formula, space group, case, theory, remark, result
"free-standing α-Al2O3(10-10) slab (corundum, R-3c) with 8 cation layers", -, "indexed on a 4.8 × 4.8 × 13.0 Å cell, 2×1 cell, bare, doped with 2 Mg for Al and 1 O vacancy per 123 Å² cell, dopants in the second cation layer", PBEsol on r2SCAN+rVV10 geometries, the same calculation in r2SCAN+rVV10 missed its lab check; includes a move of the O vacancy to the surface, segregation energy from the film's middle (negative if favorable) -0.434 eV per Mg
"vacancy-compensated Sc-doped ZrO2 (monoclinic, P21/c) with 6.25% Sc on cation sites and 1.56% vacancies on O sites", -, "lattice-matched to the polar phase's (111) plane under +3% biaxial strain, own minimum-energy orientation, cation disorder from a single Zr30Sc2O63 SQS", r2SCAN+rVV10, not checked against measurements, "pseudocubic lattice parameter, shortest axis 5.005 Å; intermediate axis length of the pseudocubic unit cell 5.160 Å; longest pseudocubic lattice constant 5.359 Å"
a-InGaZnO4 at a low density of 5.53 g/cm³, -, "H atom (neighbours Ga at 1.69 Å (which has 4 O), Zn at 1.77 Å (3 O); nearest O at 2.62 and 2.69 Å) at an O vacancy holding one H (charge +1; as H on metal; the missing O was bonded to 1 In, 1 Ga and 2 Zn; nearest metals Ga at 1.9 Å, Zn at 2.0 Å, In at 2.3 Å, Zn at 2.6 Å and Ga at 3.5 Å)", HSE06 on r2SCAN geometries, "such values missed their lab check, which had only other elements; a learned potential made the glass", ²H QCC (C_Q) 0.059 MHz; η (EFG) 0.55
AlH(CH3)* → Al(CH3)* + H* on the Al-terminated θ-CuAl2(001) surface, -, -, rev-vdW-DF2, the surface itself rearranges, "Al-H bond length in the transition state (breaking bond) 3.47 Å; abs(ν_imag) at the TS, rigid slab 61 1/cm; net QTAIM charge on the adsorbate in the transition state -0.31 e; change in forward activation energy on including zero-point energy -0.06 eV"
the gas-phase reaction MoO2(iPr-amd)2 → MoO2(iPr-amd) + iPr-amd, -, "iPr-amd: N,N'-diisopropylacetamidinato", ωB97M(2)//PBE0-D3(BJ), not checked against measurements, enthalpy of bond dissociation at 298 K 307.7 kJ mol⁻¹
amorphous In2O3, -, "In atom (neighbours O at 2.07, 2.11, 2.12 and 2.27 Å; nearest metal In at 3.04 Å; 2.11 Å from the defect) at an O vacancy (charge +1; the missing O was bonded to 3 In; nearest metals In at 2.0 Å, In at 2.1 Å, In at 2.5 Å, In at 3.4 Å and In at 3.7 Å)", HSE06 on r2SCAN geometries, not checked against measurements; a learned potential made the glass; this method's Ga and In couplings were 30 to 70% too small in two measured radicals; the isotropic part lacks core polarization; this form is never the stable one in HSE06, isotropic part of the ¹¹⁵In hyperfine tensor 1170 MHz; weakest principal hyperfine coupling to the indium-115 nucleus 1105 MHz; ¹¹⁵In hyperfine coupling tensor principal component (intermediate in magnitude) 1108 MHz; principal hyperfine parameter Aii of ¹¹⁵In (largest in magnitude) 1297 MHz
"m-Hf0.5Zr0.5O2 (010) slab in vacuum (P21/c, 6 cation layers)", -, "Hf and Zr on alternating planes, each surface covered with 1 HF per 27 Å² cell", r2SCAN on r2SCAN+rVV10 geometries, not checked against measurements, "surface energy per unit area (mean of both faces, relative to the crystal and free HF at 0 K) 0.31 J/m2; relative energy (references: bulk monoclinic P21/c and free HF, 0 K) 84.7 meV per cation; ΔE_ads per HF vs. the bare slab (exothermic if negative) -1.920 eV"
the gas-phase reaction POCl3 + HF → POFCl2 + HCl, -, -, r2SCAN-D4//PBE0-D3(BJ), not checked against measurements; the barrier from the reactants' complex may be much higher, one-step barrier height in enthalpy at 298 K with respect to the free reactants 170.1 kJ mol⁻¹
metathesis reaction MoO2F2 + SiH2Cl2 → MoO2ClF + SiH2ClF in the gas phase, -, -, PBE0-D3(BJ)//ωB97X-D3(BJ), not checked against measurements, ΔH‡(298 K) relative to separated reactants on the singlet surface 47.2 kJ mol⁻¹
GaN(0001)-(2×2):H with N adatoms, -, "reaction GeH4(g) + H* → GeH3* + H2(g) (exchange with a surface group; the molecule's H atom bonds to the surface group's H atom, and the rest of the molecule stays on the surface) at a surface N adatom, 1.05 nm² surface cell", r2SCAN+rVV10, not checked against measurements, "ΔE‡ (from the adsorbed state) 1.77 eV; ETS − E(separated reactants) 1.48 eV; reverse barrier relative to an intermediate state 2.57 eV; maximum uphill energy along the full pathway through desorption, from any state to any later one 1.77 eV"
clean Cu(111) surface, -, "HfI4 adsorbed, A = 0.88 nm², P = 10 Pa", transition-state theory on r2SCAN+rVV10, -, "log10 θ_mol,eq (fractional, non-reactive) at 250 °C 0.0"
bare Rh(111), -, "Cl atom (bonded to Si, and to Rh of the surface; one of 3 alike) of intact adsorbed SiCl4, coverage 1.01 per nm²", RPBE ΔSCF on r2SCAN+rVV10 geometries, "not checked against measurements; at best metastable, as a reacted form is lower", ΔBE(Cl 2p3/2) vs. Cl bonded to Si in SiCl4(g) (adsorbate-free surface work function Φ added) -1.27 eV
Zr2Sb, I4/mmm, relaxed using the r2SCAN functional, PBEsol + Boltzmann transport with a constant relaxation time, the same calculation in r2SCAN missed its lab check on Hall coefficients for a constant mean free path; so anisotropic that a polycrystal's value can lie far from the mean, weak-field ordinary Hall coefficient at 295 K with the magnetic field along the a axis 7.64 ×10⁻¹⁰ m³/C; ordinary part of the weak-field Hall coefficient at 295 K for H//c (RH < 0 if electron-like) 0.429 ×10⁻¹⁰ m³/C; orientationally averaged weak-field ordinary Hall coefficient at 295 K 5.24 ×10⁻¹⁰ m³/C
TiSi2, Cmcm, "Si vacancy, the 4c Si site whose nearest neighbor is Si at 2.51 Å", r2SCAN + defect scattering theory, not checked against measurements, Tr(Δρ0)/(3c) (c → 0) 42.3 μΩ cm per at.%; specific residual resistivity along the a axis (dilute limit) 19.2 μΩ cm per at.%; dilute-limit defect resistivity per at.% for current along b 89.6 μΩ cm per at.%; specific residual resistivity along the c axis (dilute limit) 18.0 μΩ cm per at.%
bare TiN(100), -, "C atom (bonded to O and W, and to Ti of the surface) of intact adsorbed W(CO)6, coverage 0.86 per nm²", r2SCAN on r2SCAN+rVV10 geometries, -, "initial-state Bader charge of C (no core hole) 0.38 e; QTAIM charge of C in the presence of the core hole, including the hole's charge -0.32 e; adsorbate's uptake of Bader electrons in response to core ionisation (overstates the charge transfer) 1.09"
H_i near the a-Al2O3/a-InGa3Zn2O8 interface, -, "site in a-InGa3Zn2O8 at 0.6 Å from interface no. 1, bound to 1 O in the +1 state and to 1 Zn in the -1 state, Fermi energy at the a-InGa3Zn2O8 valence band edge, vs. H2 molecules", HSE06, one site in one model; its depth differs with its charge; not checked against measurements, defect formation energy in charge state +1 -3.33 eV
reconstructed clean β-Ga2O3(010) surface after replacement of 0.7 O atoms per nm² with 2 F each, -, 1.37 nm² surface cell, r2SCAN+rVV10, "a rebuilt layer, which a real surface needn't reach; from a provisional projection", "arithmetic mean of the F-Ga ICOHP over added F atoms bonded to 2 Ga -4.24 eV; mean BO(F–Ga) by ICOBI, added F bonded to 2 Ga 0.38"
polar o-Hf0.5Zr0.5O2 co-doped on the cation sublattice with La (12.5%) and W (6.25%), -, "zero pressure, one Hf13Zr13La4W2O64 SQS", LDA, not checked against measurements, computed E_gap (counting any defect levels) 2.44 eV
the reactant complex of the gas-phase insertion Al(CH3)2Cl + SiH2 → Al(SiH2CH3)(CH3)Cl, -, singlet, ωB97X-D3(BJ), -, Al-C internuclear distance for the bond broken in going from reactants to products 1.94 Å; MBO of the Al–C bond that breaks in the reaction 1.11; d(Al–Si) for the bond formed by the reaction 2.83 Å; Mayer bond order (MBO) of the Al–Si bond created during the reaction 0.24; d(Si–C) for the bond formed by the reaction 3.97 Å; Mayer bond order (MBO) of the Si–C bond created during the reaction 0.00
gas-phase reaction Ti(NMe2)3(OiPr) → TiH(NMe2)3 + Me2CO, -, -, r2SCAN-D4//PBE0-D3(BJ), not checked against measurements, "molar enthalpy of reaction, Δ_rH_m, at 298 K 215.4 kJ mol⁻¹"
In-substituted wurtzite GaN (8.33% cation-site substitution), -, "(0001) film, biaxial strain ε = -1%, one Ga44In4N48 quasirandom cell, no domain walls", PBEsol, not checked against measurements, elastic constant C11 344 GPa; elastic constant C12 140 GPa; elastic constant C13 98 GPa; elastic constant C33 382 GPa; elastic constant C44 85 GPa
amorphous HfO2 surface at a coverage of 6.7 OH per nm², -, "C atom (bonded to 3 H and C) of intact adsorbed butanal, at a coverage of 0.84/nm²", r2SCAN+rVV10, "one small patch, and a learned potential made the glass; a bond of the surface opens", shortest C-H bond distance 1.09 Å; longest C–H bond length 1.10 Å; d_C-C 1.52 Å; vertical distance above the highest heavy atom of the adsorbate-free surface 1.7 Å
amorphous SiO2 with 2.1 OSiMe3 and 2.1 OH per nm², -, "recoil ejection of CH3 from the surface, COM kick to CH3 along the outward normal, 1 C-Si bond to slab, group's C at depth 0.92 Å from topmost atom, A_cell = 1.45 nm², T = 0 K", r2SCAN, not checked against measurements; a learned potential made the glass, rigid separation energy of neutral CH3 from the surface (no atoms relaxed) 4.29 eV
the gas-phase reaction GeH3 → GeH2 + H, -, -, r2SCAN-D4//PBE0-D3(BJ), -, enthalpy of bond dissociation at 298 K 260.9 kJ mol⁻¹